DFT results

formula & case & functional & remark & harmonic wavenumber [cm⁻¹] \\
\hline
(101) surface of α-cristobalite SiO2 with 4.9 Q³ silanols/nm² & band of the bend of OH bonded to Si (mixed with the Si-O stretch of OH bonded to Si; the higher in wavenumber of 2 such; one mode per cell) at the reacting site before the step O-HfCl3* + N2H4 → O-HfCl2(NHNH2)* + HCl (earlier: HfCl4 binds at O-H and loses Cl as HCl), 1.6 nm² supercell & r2SCAN+rVV10 & such values missed their lab check in r2SCAN+rVV10 & 912 \\